Computed values

When monoclinic Ga<sub>2</sub>Sr<sub>3</sub>P<sub>4</sub> (space group C2/c) (temperature: 600, bands: hse06, carriers: electrons, doping: 19) is calculated with AMSET without the carriers' screening of phonons (r2SCAN's bands fitted to HSE06's, with spin-orbit coupling), the n-type Seebeck coefficient S (10¹⁹ cm⁻³, 600 K, AMSET) is -400 μV K⁻¹, the peak n-type thermoelectric power factor S²σ at 600 K from AMSET is 7.7 μW/(cm K²), the peak n-type thermoelectric power factor S²σ at 600 K along the most favorable axis, from AMSET is 8.3 μW/(cm K²), the best-to-worst-axis S²σ ratio at 600 K from AMSET, at the electron concentration that maximizes the best-axis S²σ is 1.2 and the maximum figure of merit zT under electron doping at 600 K using an assumed lattice thermal conductivity is 0.34.

We ran AMSET without the carriers' screening of phonons (r2SCAN's bands fitted to HSE06's, with spin-orbit coupling) on monoclinic Ge<sub>3</sub>As<sub>2</sub>P (space group C2/m) and found that its n-type Seebeck coefficient S (10¹⁹ cm⁻³, 600 K, AMSET) is -400 μV K⁻¹, its inverse electron lifetime due to polar phonons in the impurity-free crystal at 600 K is 13.7 per ps, its POP share of the total electron scattering rate at 600 K (pure crystal) is 59 % and its electrical conductivity σ calculated with AMSET for 10¹⁹ cm⁻³ electron doping at 600 K is 164 S/cm.

When monoclinic Zn<sub>2</sub>Si<sub>2</sub>SbAs<sub>3</sub> (space group C2) is calculated with AMSET without the carriers' screening of phonons (r2SCAN's bands fitted to HSE06's, with spin-orbit coupling), the n-type Seebeck coefficient S (10¹⁹ cm⁻³, 600 K, AMSET) is -272 μV K⁻¹, the inverse electron lifetime due to polar phonons in the impurity-free crystal at 600 K is 15.0 per ps, the POP share of the total electron scattering rate at 600 K (pure crystal) is 91 % and the electrical conductivity σ calculated with AMSET for 10¹⁹ cm⁻³ electron doping at 600 K is 315 S/cm.

When tetragonal Ga<sub>2</sub>SiS (space group I-42d) (temperature: 600, carriers: electrons, doping: 19) is calculated with AMSET, without screening, in r2SCAN with spin-orbit coupling, the n-type Seebeck coefficient S (10¹⁹ cm⁻³, 600 K, AMSET) is -408 μV K⁻¹.

When Cu2ZnGeTeS3 (space group P1) (temperature: 600, bands: hse06, carriers: electrons, doping: 19) is calculated with AMSET without the carriers' screening of phonons (r2SCAN's bands fitted to HSE06's, with spin-orbit coupling), the n-type Seebeck coefficient S (10¹⁹ cm⁻³, 600 K, AMSET) is -254 μV K⁻¹, the peak n-type thermoelectric power factor S²σ at 600 K from AMSET is 12.9 μW/(cm K²), the peak n-type thermoelectric power factor S²σ at 600 K along the most favorable axis, from AMSET is 15.6 μW/(cm K²), the best-to-worst-axis S²σ ratio at 600 K from AMSET, at the electron concentration that maximizes the best-axis S²σ is 1.4 and the maximum figure of merit zT under electron doping at 600 K using an assumed lattice thermal conductivity is 0.54.

We ran AMSET without the carriers' screening of phonons (r2SCAN's bands fitted to HSE06's, with spin-orbit coupling) on orthorhombic InAsSe (space group Pnma) and found that its n-type Seebeck coefficient S (10¹⁹ cm⁻³, 600 K, AMSET) is -271 μV K⁻¹ and its inverse electron lifetime due to polar phonons in the impurity-free crystal at 600 K is 55.4 per ps.

We ran AMSET without the carriers' screening of phonons (r2SCAN's bands fitted to HSE06's, with spin-orbit coupling) on tetragonal SnZn<sub>2</sub>GeP<sub>4</sub> (space group I-4) and found that its n-type Seebeck coefficient S (10¹⁹ cm⁻³, 600 K, AMSET) is -400 μV K⁻¹ and its inverse electron lifetime due to polar phonons in the impurity-free crystal at 600 K is 28.2 per ps.

When monoclinic Al<sub>2</sub>Te<sub>2</sub>Se (space group Cc) (temperature: 600, bands: hse06, carriers: electrons, doping: 19) is calculated with AMSET without the carriers' screening of phonons (r2SCAN's bands fitted to HSE06's, with spin-orbit coupling), the n-type Seebeck coefficient S (10¹⁹ cm⁻³, 600 K, AMSET) is -504 μV K⁻¹, the peak n-type thermoelectric power factor S²σ at 600 K from AMSET is 29.3 μW/(cm K²), the peak n-type thermoelectric power factor S²σ at 600 K along the most favorable axis, from AMSET is 41.6 μW/(cm K²), the best-to-worst-axis S²σ ratio at 600 K from AMSET, at the electron concentration that maximizes the best-axis S²σ is 3.5 and the maximum figure of merit zT under electron doping at 600 K using an assumed lattice thermal conductivity is 1.06.

When chalcopyrite CuGaTe2 (space group I-42d) (temperature: 600, carriers: electrons, doping: 19) is calculated with AMSET, without screening, in r2SCAN with spin-orbit coupling, the n-type Seebeck coefficient S (10¹⁹ cm⁻³, 600 K, AMSET) is -210 μV K⁻¹.

We ran AMSET without the carriers' screening of phonons (r2SCAN's bands fitted to HSE06's, with spin-orbit coupling) on Ga4GeSb2Te (space group I-42m) and found that its n-type Seebeck coefficient S (10¹⁹ cm⁻³, 600 K, AMSET) is -240 μV K⁻¹, its inverse electron lifetime due to polar phonons in the impurity-free crystal at 600 K is 13.6 per ps and its POP share of the total electron scattering rate at 600 K (pure crystal) is 77 %.

When monoclinic HfMgLi<sub>2</sub>S<sub>4</sub> (space group C2/m) (temperature: 600, bands: hse06, carriers: electrons, doping: 19) is calculated with AMSET without the carriers' screening of phonons (r2SCAN's bands fitted to HSE06's, with spin-orbit coupling), the n-type Seebeck coefficient S (10¹⁹ cm⁻³, 600 K, AMSET) is -360 μV K⁻¹, the peak n-type thermoelectric power factor S²σ at 600 K from AMSET is 4.4 μW/(cm K²), the peak n-type thermoelectric power factor S²σ at 600 K along the most favorable axis, from AMSET is 12.4 μW/(cm K²), the best-to-worst-axis S²σ ratio at 600 K from AMSET, at the electron concentration that maximizes the best-axis S²σ is 214.8 and the maximum figure of merit zT under electron doping at 600 K using an assumed lattice thermal conductivity is 0.22.

When tetragonal Zn<sub>4</sub>MgSe<sub>5</sub> (space group I-4) (temperature: 600, bands: hse06, carriers: electrons, doping: 19) is calculated with AMSET without the carriers' screening of phonons (r2SCAN's bands fitted to HSE06's, with spin-orbit coupling), the n-type Seebeck coefficient S (10¹⁹ cm⁻³, 600 K, AMSET) is -166 μV K⁻¹, the peak n-type thermoelectric power factor S²σ at 600 K from AMSET is 4.0 μW/(cm K²), the peak n-type thermoelectric power factor S²σ at 600 K along the most favorable axis, from AMSET is 4.1 μW/(cm K²), the best-to-worst-axis S²σ ratio at 600 K from AMSET, at the electron concentration that maximizes the best-axis S²σ is 1.0 and the maximum figure of merit zT under electron doping at 600 K using an assumed lattice thermal conductivity is 0.20.

We ran AMSET without the carriers' screening of phonons (r2SCAN's bands fitted to HSE06's, with spin-orbit coupling) on Ag2CdSiTe4 (space group I-4) and found that its n-type Seebeck coefficient S (10¹⁹ cm⁻³, 600 K, AMSET) is -166 μV K⁻¹ and its inverse electron lifetime due to polar phonons in the impurity-free crystal at 600 K is 37.8 per ps.

When monoclinic CuNaSe<sub>2</sub> (space group P2<sub>1</sub>/c) (temperature: 600, bands: hse06, carriers: electrons, doping: 19) is calculated with AMSET without the carriers' screening of phonons (r2SCAN's bands fitted to HSE06's, with spin-orbit coupling), the n-type Seebeck coefficient S (10¹⁹ cm⁻³, 600 K, AMSET) is -352 μV K⁻¹, the peak n-type thermoelectric power factor S²σ at 600 K from AMSET is 9.8 μW/(cm K²), the peak n-type thermoelectric power factor S²σ at 600 K along the most favorable axis, from AMSET is 16.1 μW/(cm K²), the best-to-worst-axis S²σ ratio at 600 K from AMSET, at the electron concentration that maximizes the best-axis S²σ is 2.7 and the maximum figure of merit zT under electron doping at 600 K using an assumed lattice thermal conductivity is 0.41.

When tetragonal Sn<sub>2</sub>CdMgAs<sub>4</sub> (space group I-4) is calculated with AMSET without the carriers' screening of phonons (r2SCAN's bands fitted to HSE06's, with spin-orbit coupling), the n-type Seebeck coefficient S (10¹⁹ cm⁻³, 600 K, AMSET) is -100 μV K⁻¹, the inverse electron lifetime due to polar phonons in the impurity-free crystal at 600 K is 17.2 per ps, the POP share of the total electron scattering rate at 600 K (pure crystal) is 94 % and the electrical conductivity σ calculated with AMSET for 10¹⁹ cm⁻³ electron doping at 600 K is 877 S/cm.

When rhombohedral SbSiTe3 (space group No. 148) is calculated with AMSET without the carriers' screening of phonons (r2SCAN's bands fitted to HSE06's, with spin-orbit coupling), the n-type Seebeck coefficient S (10¹⁹ cm⁻³, 600 K, AMSET) is -194 μV K⁻¹ and the inverse electron lifetime due to polar phonons in the impurity-free crystal at 600 K is 60.4 per ps.

When monoclinic tin selenohypodiphosphate (space group P2<sub>1</sub>/c) (temperature: 600, bands: hse06, carriers: electrons, doping: 19) is calculated with AMSET without the carriers' screening of phonons (r2SCAN's bands fitted to HSE06's, with spin-orbit coupling), the n-type Seebeck coefficient S (10¹⁹ cm⁻³, 600 K, AMSET) is -396 μV K⁻¹, the peak n-type thermoelectric power factor S²σ at 600 K from AMSET is 7.8 μW/(cm K²), the peak n-type thermoelectric power factor S²σ at 600 K along the most favorable axis, from AMSET is 15.9 μW/(cm K²), the best-to-worst-axis S²σ ratio at 600 K from AMSET, at the electron concentration that maximizes the best-axis S²σ is 5.2 and the maximum figure of merit zT under electron doping at 600 K using an assumed lattice thermal conductivity is 0.37.

We ran AMSET without the carriers' screening of phonons (r2SCAN's bands fitted to HSE06's, with spin-orbit coupling) on orthorhombic Rb<sub>2</sub>Te<sub>3</sub> (space group Pnma) and found that its n-type Seebeck coefficient S (10¹⁹ cm⁻³, 600 K, AMSET) is -441 μV K⁻¹ and its inverse electron lifetime due to polar phonons in the impurity-free crystal at 600 K is 311.8 per ps.

When RhSbTe (space group P213) is calculated with AMSET without the carriers' screening of phonons (r2SCAN's bands fitted to HSE06's, with spin-orbit coupling), the n-type Seebeck coefficient S (10¹⁹ cm⁻³, 600 K, AMSET) is -499 μV K⁻¹, the inverse electron lifetime due to polar phonons in the impurity-free crystal at 600 K is 33.1 per ps, the POP share of the total electron scattering rate at 600 K (pure crystal) is 91 % and the electrical conductivity σ calculated with AMSET for 10¹⁹ cm⁻³ electron doping at 600 K is 65 S/cm.

We ran AMSET without the carriers' screening of phonons (r2SCAN's bands fitted to HSE06's, with spin-orbit coupling) on monoclinic In<sub>2</sub>Ag<sub>2</sub>Te<sub>3</sub>Se (space group C2) and found that its n-type Seebeck coefficient S (10¹⁹ cm⁻³, 600 K, AMSET) is -122 μV K⁻¹, its inverse electron lifetime due to polar phonons in the impurity-free crystal at 600 K is 34.7 per ps and its electrical conductivity σ calculated with AMSET for 10¹⁹ cm⁻³ electron doping at 600 K is 418 S/cm.

We ran AMSET without the carriers' screening of phonons (r2SCAN's bands fitted to HSE06's, with spin-orbit coupling) on tetragonal MgAg<sub>2</sub>SiSe<sub>4</sub> (space group I-4) (temperature: 600, bands: hse06, carriers: electrons, doping: 19) and found that its n-type Seebeck coefficient S (10¹⁹ cm⁻³, 600 K, AMSET) is -184 μV K⁻¹, its peak n-type thermoelectric power factor S²σ at 600 K from AMSET is 4.1 μW/(cm K²), its peak n-type thermoelectric power factor S²σ at 600 K along the most favorable axis, from AMSET is 4.2 μW/(cm K²), its best-to-worst-axis S²σ ratio at 600 K from AMSET, at the electron concentration that maximizes the best-axis S²σ is 1.0 and its maximum figure of merit zT under electron doping at 600 K using an assumed lattice thermal conductivity is 0.21.

When stannite CdCu<sub>2</sub>SiTe<sub>4</sub> (temperature: 600, carriers: electrons, doping: 19) is calculated with AMSET, without screening, in r2SCAN with spin-orbit coupling, the n-type Seebeck coefficient S (10¹⁹ cm⁻³, 600 K, AMSET) is -282 μV K⁻¹.

When Ag2BeSiTe4 (space group I-42m) is calculated with AMSET without the carriers' screening of phonons (r2SCAN's bands fitted to HSE06's, with spin-orbit coupling), the n-type Seebeck coefficient S (10¹⁹ cm⁻³, 600 K, AMSET) is -315 μV K⁻¹ and the inverse electron lifetime due to polar phonons in the impurity-free crystal at 600 K is 53.6 per ps.

We ran AMSET without the carriers' screening of phonons (r2SCAN's bands fitted to HSE06's, with spin-orbit coupling) on orthorhombic CdCu<sub>2</sub>SiTe<sub>2</sub>Se<sub>2</sub> (space group Fmm2) and found that its n-type Seebeck coefficient S (10¹⁹ cm⁻³, 600 K, AMSET) is -240 μV K⁻¹ and its inverse electron lifetime due to polar phonons in the impurity-free crystal at 600 K is 42.8 per ps.